HSE06 run on Rb2La4O7 (R3m, rhombohedral) finished: calculated E_gap = 4.27 eV
r²SCAN run on Ti2FeB2 (Cmmm, orthorhombic) finished: maximum on-site magnetic moment = 1.45 μB, magnetisation μ0M = 0.00 T, magnitude of the spin polarization at the Fermi level = 0.0 %, energetic preference for ferromagnetism over the lowest-lying alternative ordering = -5 meV per magnetic atom
r²SCAN run on ordered Cs0.75Li0.25F (C2/m, monoclinic) finished: calculated lowest direct bandgap = 6.68 eV
PBEsol run on titanium monohydride (TiH) (Cccm, orthorhombic) finished: density = 4.28 g/cm^3, DOS at the Fermi level = 0.67 per eV per atom
r²SCAN run on YNiPt4 (R3m, rhombohedral) finished: magnetic moment = 0.00 Bohr magnetons per atom
r²SCAN+rVV10 run on LaNiSi (P4/nmm, tetragonal) finished: magnetic moment = 0.00 Bohr magnetons per atom
r²SCAN+U run on Ba2NiO4 (Pmn21, orthorhombic) finished: volume per atom = 16.5 Å^3/atom
r²SCAN+U run on NiMnF4 (P2, monoclinic) finished: density = 4.38 g/cm^3, ΔE vs. competing phases = 67 meV atom⁻¹
r²SCAN run on PaMnSi2 (Cmcm, orthorhombic) finished: volume per atom = 17.0 Å^3/atom
r²SCAN run on V4InAlC2 (P-6m2) finished: G-modulus = 125.1 GPa, modulus of elasticity = 303 GPa
r²SCAN+U run on NiMnSiO5 (C2/c, monoclinic) finished: magnetic moment = 0.12 Bohr magnetons per atom
HSE06 run on BaLa2S4 (I-42d, tetragonal) finished: calculated lowest direct bandgap = 3.07 eV
r²SCAN run on KScO2 (Pna21, orthorhombic) finished: density = 2.66 g/cm^3, ΔE vs. competing phases = 92 meV atom⁻¹, cohesive energy = 5.57 eV/atom [observed: KScO2 (α-NaFeO2 type, R-3m): density = 3.46 g/cm³ (powder)]
r²SCAN+U run on V2F7 (C2/c, monoclinic) finished: formation energy from the elements = -3.07 eV/atom
r²SCAN+rVV10 run on RbNaTiO3 (C2/c, monoclinic) finished: G-modulus = 22 GPa, modulus of elasticity = 61 GPa
r²SCAN run on monoclinic silver(II) oxide finished: density = 7.60 g/cm^3, cohesive energy = 3.01 eV/atom [observed: density = 7.5 g/cm³ (298 K)]
r²SCAN+rVV10 run on ScIBr (P21/m, monoclinic) finished: maximum on-site magnetic moment = 0.57 μB, magnetisation μ0M = 0.00 T, energetic preference for ferromagnetism over the lowest-lying alternative ordering = -3 meV per magnetic atom
PBE run on CeFe4Al8 (I4/mmm, tetragonal) finished: formation energy from the elements = -0.41 eV/atom
r²SCAN run on RbB2O3F (P3, trigonal) finished: formation energy from the elements = -2.70 eV/atom
PBE run on Li8SiAs (R-3m, rhombohedral) finished: magnetic moment = 0.00 Bohr magnetons per atom
r²SCAN+U run on Fr5Co2O7 (Fmmm) finished: formation energy from the elements = -1.24 eV/atom
r²SCAN+U+rVV10 run on MnIn2VI6 (P21/c, monoclinic) finished: formation energy from the elements = -0.63 eV/atom
HSE06 run on TlAgCdTe2 (I-4m2, tetragonal) finished: calculated E_gap = 1.02 eV
r²SCAN+U run on Li3MgNi2O6 (C2/m, monoclinic) finished: magnetic moment = 0.08 Bohr magnetons per atom